Hf8N5 in P-4m2 by DFT (r2SCAN) → density 13.45 g/cm³, energy above competing phases 74 meV/atom, cohesive energy 7.30 eV/atom, states at Fermi level 0.43 per eV per atom
Hf3TiN4 in R-3m by DFT (r2SCAN) → volume 11 Å³ per atom